First-principles data

- tetragonal BaScIn<sub>2</sub> (P4/mmm): r2SCAN volume 29.3 Å³ per atom
- tetragonal Ti<sub>4</sub>Ru<sub>5</sub>Al (P4/mmm): r2SCAN volume 14.2 Å³ per atom
- Eu2BiNbO6 (C2/m): r2SCAN volume 14.6 Å³ per atom
- orthorhombic Sc<sub>6</sub>Ru<sub>5</sub>Al (Immm): r2SCAN volume 16.7 Å³ per atom